Computed values

Within rev-vdW-DF2, CH₃CH₂CCHCCHCH* on Co/Si-terminated CoSi₂(110) is found to have a shortest adsorbate-to-substrate C–Si bond distance of 1.87 Å, a shortest adsorbate-to-substrate C–Co bond distance of 2.08 Å and a max. C-C bond length (adsorbate) of 1.53 Å.